Computed values

| Crystal | Space group | Case | Functional | Result |
|---|---|---|---|---|
| monoclinic Y2NiCoO6 | P2_1/c | - | r2SCAN+U | mean atomic volume 10.7 Å3/atom |
| SrMnCuGe2 | I-4m2 | - | r2SCAN | mean atomic volume 19.5 Å3/atom |
| Sc2MgGe2 | P4/mbm | - | r2SCAN | formation energy per atom -0.77 eV atom⁻¹ |
| monoclinic La2YMnO6 | P2_1/c | - | r2SCAN | mean atomic volume 14.0 Å3/atom |
| trigonal Ti5Se8 | P-3m1 | - | PBEsol | mean atomic volume 19.9 Å3/atom |
| orthorhombic LaGdAl2O6 | Pmn2_1 | - | r2SCAN | net magnetization 0.70 Bohr magnetons per atom |
| tetragonal MnSO4 | I-42m | start: r²SCAN | spin-polarised G₀W₀@r2SCAN | r²SCAN-based G₀W₀ offset of the lowest unoccupied d level above the conduction band edge 0.28 eV |
| tetragonal RbFeF4 | P4/mmm | - | r2SCAN+U fit to orders | magnon band width W_mag (fit to spin configurations) 46 meV; Curie-Weiss temperature from energy mapping -465 K; magnon velocity vm by energy-mapping analysis 18.8 km/s; Néel temperature in the mean-field approximation from a fit to the energies of magnetic configurations 444 K |
| tetragonal Hf3Pt4Sb4 | I-42m | - | HSE06 | calculated band gap Eg 1.28 eV |
| monoclinic SrCa2TeO6 | P2_1/c | no spin | r2SCAN | calculated minimum direct band gap 4.34 eV |
| orthorhombic SrRhCu4 | Cmmm | - | r2SCAN | net magnetization 0.00 Bohr magnetons per atom |
| tetragonal CeTc2P2 | I4/mmm | - | PBE | density ρ 7.83 g/cm^3; energy relative to competing phases -43 meV/atom; E_coh 5.96 eV atom⁻¹; DOS at the Fermi level 0.98 per eV per atom |
| orthorhombic Cs2HfTe3 | Cmcm | - | r2SCAN+rVV10 | net magnetization 0.00 Bohr magnetons per atom |
| tetragonal KCoS2 | I-4m2 | - | r2SCAN | largest site-resolved magnetic moment 2.20 Bohr magnetons; net magnetization 0.00 T; absolute spin polarisation at the Fermi level 0.0 % |
| rhombohedral Ag3SeF | R3 | - | r2SCAN | mean atomic volume 20.2 Å3/atom |
| monoclinic CoFeF6 | P2/c | - | r2SCAN+U fit to orders, Monte Carlo | Néel temperature from energy mapping 392 K |